Simulation summary

With PBEsol ΔSCF on r²SCAN+rVV10 geometries, we obtain for a C atom (in C3H9HfNO; bonded to 3 H and N) of the adsorbed product of the step (O)2Hf(NEtMe)2* + H2O → (O)2Hf(NEtMe)(OH)* + HNEtMe (earlier: Hf(NEtMe)4 binds at O-H and loses NEtMe as HNEtMe, then the grafted group loses NEtMe as HNEtMe to another O-H) on hydroxylated m-HfO₂(-111) slab with 2.3 singly coordinated and 2.3 bridge-bonded OH groups per nm² of surface (coverage 0.76 per nm²) (remark: its lab check passed, but had no case like this; the product may have lower forms) an E_B(C 1s) (adsorbate-free surface E_vac = 0, calibrated to one experimental line) of 290.57 eV. With BEEF-vdW on rescaled rev-vdW-DF2 geometries, we obtain for a substitutional carbon impurity on a host site 0.8 Å below the stepped (10-15) face of ruthenium (C relaxes off the site) (remark: the same calculation in rev-vdW-DF2 missed its lab check on pure metals) an E_sub (C from CH₄(g) − 2 H₂(g), Ru to Ru(s)) of 3.25 eV and a seg. energy (ref. like site at depth 3.9 Å, negative favors this site) of -1.03 eV. Calculations on Si at the Σ19 (116)[1-10] symmetric tilt grain boundary in bcc Mo (substituting for Mo, 1.63 solute atoms per nm²) with r²SCAN + Landauer transport (remark: this method missed its lab check on pure metals' clean boundaries; may not be converged) yield an excess specific resistance relative to the clean boundary of 0.043 fΩ m², an area-normalized resistance of 0.894 fΩ m², an electron reflection coefficient R (mean) of 52.4 % and a Landauer conductance per unit area of 0.5866 ×10¹⁵ S/m². With PBEsol, we obtain for the band of the O-H stretch of hydrogen-bonded OH bonded to In and Zn (one mode per cell) on a-InGaZnO₄ terminated by OH at an areal density of 6.9 nm⁻² (1.2 nm² cell) (remark: one small patch, and a learned potential made the glass) a bond length averaged over the stretching bonds of 0.986 Å. With RPBE//r²SCAN+rVV10, we obtain for the reaction Al-O-H* + HfCl4 → Al-O-HfCl3* + HCl (next cycle's ligand exchange; following O-H* + AlMe3 → O-AlMe2* + CH4 and then O-AlMe2* + H2O → O-AlMe(OH)* + CH4 and then O-AlMe(OH)* + H2O → O-Al(OH)2* + CH4; the grafted Al is bonded to one O and one OH of the surface) on α-cristobalite SiO₂(101) surface with a single-silanol density of 4.9 nm⁻² (1.63 nm² cell) (remark: r2SCAN+rVV10 missed its lab check on barriers) an activation barrier from the adsorbed state of 0.93 eV, a saddle-point energy relative to the separated reactants of 0.56 eV, a reverse barrier from the adsorbed products of 0.03 eV and a ΔE‡_overall, largest rise from any state to a subsequent one, desorption step included of 0.93 eV. With rev-vdW-DF2, we obtain for the band of the Si-H stretch of SiH2 bonded to two Si (2 modes per cell) at the reacting site before the step Si2H5* → SiH* + SiH4(g) (at two bonded surface atoms (Si-Si2H5 and Si-H)) on otherwise H-terminated Si(110) (1.3 nm² cell) (remark: not checked against measurements) an IR intensity per cell with the field normal to the surface of 1.0 km/mol. Calculations on a surface Si atom (bonded to 3 C, and to Mo of the adsorbate; level with the adsorbate-free surface's top heavy atom) beside the adsorbed product of the step Si-H* + MoO2Cl2 → Si-MoO2Cl* + HCl on (0001)-oriented 4H-SiC with all top-layer Si atoms capped 1:1 by H (coverage 1.02 per nm²) with PBEsol ΔSCF on r²SCAN+rVV10 geometries (remark: its lab check passed, but had no case like this; the product may have lower forms) yield an E_B(Si 2p3/2) (adsorbate-free surface E_vac = 0, calibrated to one experimental line) of 105.34 eV and a ΔBE(Si 2p3/2) vs. the substrate peak of -0.24 eV. Calculations on Th impurity at the Σ7 (321)[-111] symmetric tilt grain boundary of face-centered cubic Ir (substituting for Ir 3.5 Å from the boundary plane, one solute atom per 0.83 nm²) with r2SCAN (remark: this method missed its lab check) yield a segregation energy ΔE_seg from a bulk Ir substitutional site (negative if bound) of -0.59 eV. Calculations on loss of one H atom from adsorbed CoH(PF₃)₄ to the surface, forming Co(PF₃)₄* and H*, on Si-terminated CoSi₂(111) with rev-vdW-DF2 yield a stretched Co-H bond length in the TS geometry (bond breaking) of 2.12 Å, an absolute value of the transition-state imaginary frequency, frozen slab of 836 cm-1, a q_ads(TS), net Bader charge of -0.50 e and a ZPE(TS) − ZPE(reactant state) of -0.15 eV. Calculations on the aqueous conversion of [TeCl3(OH)(H2O)] (distorted square pyramidal, singlet) to [TeCl3(OH)(H2O)2] (octahedral, singlet) (balanced by liquid water) with ωB97M-V/SMD//B3LYP-D4 with no outer waters (remark: not checked against measurements) yield a ΔG⦵ at 25 °C of 12.0 kJ/mol. Calculations on the gas-phase silylation Si(CH3)3(N(CH3)2) + SiH4 → CH3N(CH3)Si(CH3)2SiH3 + CH4 with PW6B95-D3(BJ)//ωB97X-D3(BJ) (remark: not checked against measurements) yield an enthalpy of the singlet transition state relative to the separated reactants at 298 K of 289.6 kJ/mol. With DD-PBE0 on HSE06 geometries, we obtain for a Cr substitutional on Al in corundum (alumina) (charge 0, spin 3/2, about C3 symmetry, nucleus: Al with 6 O at 1.85 to 1.98 Å, 3.53 Å from the atom with the most spin, mean of 3 alike) an aluminum-27 nuclear quadrupole coupling eQV_zz/h of 2.27 MHz and a Voronoi spin population of the atom of 0.002 electrons. Calculations on the aqueous species Sc(C₃H₂O₄)(H₂O)₄⁺ (octahedral, singlet, ligand bound by 2 carboxyl O; ligand, in any protonation state: malonate) with B3LYP-D4/C-PCM with no outer waters yield a highest vibrational wavenumber in the harmonic approximation of 3827 cm-1. Calculations on a P substitutional on Si neighboring a B substitutional on Si in β-silicon nitride (charge +1, spin 1/2, about C1 symmetry, nucleus: B with 4 N at 1.56 to 1.71 Å, part of the defect, 1.71 Å from the atom with the most spin) with PBEsol on HSE06 geometries yield an isotropic hyperfine parameter a for ¹¹B of -9.55 MHz, a ¹¹B anisotropic hyperfine constant b (A∥ = a + 2b) of 1.21 MHz and a Voronoi spin population of the atom of -0.006 electrons. Calculations on Pb at the Σ5 (310)[001] symmetric tilt grain boundary in fcc Au (one solute atom per 0.54 nm²) with PBEsol (remark: only its sign in r2SCAN was checked against measurements) yield an effect of solute on work of separation, per solute atom, Rice-Wang (positive = cohesion-enhancing, negative = embrittling), ground-state solute site on either fracture surface of -0.66 eV. With r²SCAN+rVV10, we obtain for non-polar orthorhombic (Pbcn) HfO2 with Al on 6.25% of the cation sites and compensating vacancies on 1.56% of the O sites (clamped to the polar phase's (001) plane at -2% biaxial strain, in its own lowest orientation, one quasi-random Hf30Al2O63 cell) an effective coordination number of Al of 5.4, a mean interatomic distance from Al to its bonded neighbors of 1.901 Å, an effective coordination number of Hf of 5.7, a mean interatomic distance from Hf to its bonded neighbors of 2.073 Å, an effective coordination number of O of 2.9 and a mean interatomic distance from O to its bonded neighbors of 2.060 Å. Calculations on CH₂CC on the (111) surface of nickel with rev-vdW-DF2 yield a shortest C-Ni distance (adsorbate C, surface Ni) of 1.82 Å, a longest C-C bond length in the adsorbate of 1.41 Å and a C–H bond length in the adsorbate of 1.09 Å. Calculations on one Fe atom on a free-standing 1H-MoTe₂ sheet with an O impurity on one Te site of the upper surface (where it lands from above) with r²SCAN+rVV10 (remark: this method missed its lab check) yield a height above the mid-plane of the sheet of 2.64 Å. Calculations on H atom transfer from adsorbed CH₃CH₂CHC to the Si-terminated (112) surface of tetragonal WSi₂, leaving CH₃CHCHC* with RPBE//rev-vdW-DF2 yield a forward barrier E_a,fwd, referenced to the adsorbed reactant of 0.37 eV. Calculations on wurtzite Al₀.₆₇Sc₀.₃₃N carrying Ca on the cation sublattice at 4.17% site occupancy and O on the anion sublattice at 4.17% site occupancy (stress-free, one quasi-random Al30Sc16Ca2N46O2 cell) with r²SCAN+rVV10 yield a mean BEC of Al perpendicular to c of 2.63 e, a mean Born effective charge of aluminum parallel to the c axis of 2.73 e, a mean BEC of Sc perpendicular to c of 3.03 e, a mean Born effective charge of scandium parallel to the c axis of 3.31 e, a mean BEC of Ca perpendicular to c of 2.27 e and a mean Born effective charge of calcium parallel to the c axis of 2.32 e. With rev-vdW-DF2//r²SCAN+rVV10, we obtain for the reaction [C4H9S]* + MoO2Cl2 → Cl* + [C4H9S]MoO2Cl at a full inhibitor layer of butanethiol (bound by BuSH + OH* → C4H9S* + H2O; 4.1 per nm²), less one molecule per cell, on amorphous MoO₃ slab with a surface OH density of 4.1 per nm², modeling the native oxide on molybdenum (1.46 nm² cell) (remark: not checked against measurements; in the adsorbed product the ligand only bridges to the surface; one patch of a glass that a learned potential made) a reaction energy from the separated reactants to the adsorbed products of 0.18 eV. Calculations on wurtzite GaN with Sr on 25% of the cation sites and Zr on 25% of the cation sites (stress-free, one quasi-random Ga24Sr12Zr12N48 cell) with PBEsol (remark: not checked against measurements) yield a clamped static relative permittivity perpendicular to the c axis of 15.41 and a static dielectric constant parallel to c at constant strain, ε_∥^S of 19.41. Calculations on a Si vacancy near the interface of SiO2 on Si(001) (model 3) (4.8 Å into the Si from interface 2, at a site bonded to 4 Si) with r2SCAN (remark: one site in one model; a nearby site is lower; a lower state of another sort isn't counted; the defect moves or rebonds away from this site; the same calculation in HSE06 missed its lab check) yield a defect level (0/-1) above E_V of silicon of 0.21 eV. With RPBE//rev-vdW-DF2, we obtain for Al(Me-amd) adsorbed on Al-terminated RuAl(100) (Me-amd: N,N'-dimethylacetamidinate) (remark: the same calculation in rev-vdW-DF2 missed its lab check) a formation energy relative to Al(s), CH₄(g), NH₃(g) and H₂(g) of 5.15 eV.